Calculations on Ni₃Ge₂ (0001) (R3̄m) (6.1 Å thick film) with PBEsol+DMFT yield a largest long-lived d-shell local moment in the paramagnetic state of 0.069 Bohr magnetons, a largest instantaneous d-electron local moment of 1.005 Bohr magnetons and a mass enhancement factor of 1.345.
Calculations on substitutional zinc on the cobalt site (site 4 of 4) in Co₂AgCu₂ (P3m1) (25% Zn doping) with PBEsol+DMFT yield a largest long-lived d-shell local moment in the paramagnetic state of 0.875 Bohr magnetons and a largest instantaneous d-electron local moment of 1.661 Bohr magnetons.
With PBEsol+DMFT, we obtain for KBa3Ru2O9 (P-3m1) (remark: not the ground state) a largest long-lived d-shell local moment in the paramagnetic state of 1.697 Bohr magnetons and a largest instantaneous d-electron local moment of 2.253 Bohr magnetons.
Calculations on CrSb₃S₈ (R3̄m) with PBEsol+DMFT yield a largest long-lived d-shell local moment in the paramagnetic state of 2.347 Bohr magnetons and a largest instantaneous d-electron local moment of 2.820 Bohr magnetons.
With PBEsol+DMFT, we obtain for a (10-10) film of CoSn (about 10 Å thick, with Si for the outermost Sn) a largest long-lived d-shell local moment in the paramagnetic state of 0.395 Bohr magnetons, a largest instantaneous d-electron local moment of 1.408 Bohr magnetons and a mass enhancement factor of 1.869.
With PBEsol+DMFT, we obtain for a neutral O vacancy (7-fold site) in K2PdO2 (Cmc21) (30-atom cell) a largest long-lived d-shell local moment in the paramagnetic state of 0.024 Bohr magnetons and a largest instantaneous d-electron local moment of 0.870 Bohr magnetons.
With PBEsol+DMFT, we obtain for substitutional chromium on the aluminum site in V₃Al (Pm3̄n) (substitution level 1/8) a largest long-lived d-shell local moment in the paramagnetic state of 0.449 Bohr magnetons and a largest instantaneous d-electron local moment of 2.063 Bohr magnetons.
With PBEsol+DMFT, we obtain for V2Zn3HgGa2 (Fmmm) a largest long-lived d-shell local moment in the paramagnetic state of 0.704 Bohr magnetons, a largest instantaneous d-electron local moment of 2.119 Bohr magnetons and a mass enhancement factor of 1.605.
With PBEsol+DMFT, we obtain for substitutional germanium on the palladium site in L10 MnPd (P4/mmm) (substitution level 1/16) a largest long-lived d-shell local moment in the paramagnetic state of 3.932 Bohr magnetons and a largest instantaneous d-electron local moment of 4.017 Bohr magnetons.
Calculations on L12 CrPd₃ with PBEsol+DMFT yield a largest long-lived d-shell local moment in the paramagnetic state of 4.423 Bohr magnetons and a largest instantaneous d-electron local moment of 4.499 Bohr magnetons.
Calculations on neutral germanium on the manganese site (site 1 of 3) in Mn₄Fe₂GeSi (P4̄m2) (simulation box of 32 atoms) with PBEsol+DMFT yield a largest long-lived d-shell local moment in the paramagnetic state of 2.925 Bohr magnetons and a largest instantaneous d-electron local moment of 3.219 Bohr magnetons.
With PBEsol+DMFT, we obtain for Ti₂Cr₂CN₃ (112̄0) (R3̄m) (4.4 Å thick film) a largest long-lived d-shell local moment in the paramagnetic state of 0.740 Bohr magnetons, a largest instantaneous d-electron local moment of 2.047 Bohr magnetons and a mass enhancement factor of 1.577.